Calculated properties

Crystal, Space group, Theory, Energy difference between the n-type and p-type doping limits [eV]
SiB3, Imma, "derived from HSE06, and from the study of doping limits (r2SCAN, against HSE06's band edges)", 2.64